{"formula": "corundum (Al2O3)", "case": "complex of a germanium substitutional on aluminum and an oxygen vacancy defect, net spin moment: 1 μB for charge -2, 0 μB for charge -3", "xc": "DFT-HSE06", "remark": "the same atoms are lower as another defect; such values missed their lab check", "relaxation energy (charge -2, from the geometry of charge -3) [eV]": 1.29, "Huang Rhys factor (charge -2, from the geometry of charge -3)": 27, "effective phonon energy (charge -2, along the -2/-3 configuration coordinate) [meV]": 38, "relaxation energy (charge -3, from the geometry of charge -2) [eV]": 1.35, "Huang Rhys factor (charge -3, from the geometry of charge -2)": 29, "effective phonon energy (charge -3, along the -2/-3 configuration coordinate) [meV]": 38}